carbon (Fd3̄m, #227), Ge(C)-Be(C), charge -1, spin 1/2, about C3v symmetry, nucleus: Be with 3 C at 1.61 Å and 1 Ge at 1.88 Å, part of the defect, 1.88 Å from the atom with the most spin; r2SCAN on HSE06 geometries; isotropic part of the beryllium-9 hyperfine coupling tensor: -21.7 MHz; ⁹Be dipolar HFC constant A_dip (A∥ = A_iso + 2A_dip): -4.18 MHz; C_Q(⁹Be): 1.87 MHz; net spin within the atom's Voronoi cell: 0.196 electrons